DFT results

Crystal  Case  Method  Remark  ¹¹⁵In NQCC (C_Q) [MHz]
amorphous InGaZnO$_4$ with a low mass density of 5.24 g cm⁻³  In atom (bonded to 5 O; 4.00 Å from the defect) at an O vacancy holding two H (charge 0; as two H on metals; the missing O was bonded to 2 In and 2 Zn; nearest metals Zn at 2.1 Å, In at 2.2 Å, Zn at 2.6 Å, In at 3.2 Å and Ga at 3.4 Å)  LAK on r2SCAN geometries  such values missed their lab check, which had only other elements; a learned potential made the glass; includes a lasting rearrangement of the glass  181